Ca(Rb) in Rb2KCoH6 (space group Fm-3m) (1 in every 8 substituted) was studied in SCAN (remark: doubtful: it includes the strain energy of another functional's geometry), where its energy of substitution equals 0.7 eV.

Within PBEsol, FeRhAl2 (space group P4/mmm) is found to have an elastic stiffness constant C12 of 145.1 GPa, an elastic stiffness constant C13 of 133.7 GPa, an elastic stiffness constant C33 of 349.0 GPa, an elastic stiffness constant C44 of 134.8 GPa, a max. atomic spin moment m_s of 0.403 μ_B and a ν (Hill average) of 0.255.

Within BEEF-vdW, Mn2Fe10Pt2CoNi (space group Imm2) is found to have a magnetic moment of 2.3 Bohr magnetons per atom.

A neutral Cu vacancy in LaCu2GaGe (space group I4mm) (25-atom cell) was studied in PBEsol, where its electronic DOS in a window of about ±0.4 eV centered on the Fermi energy equals 0.440 states/eV per atom.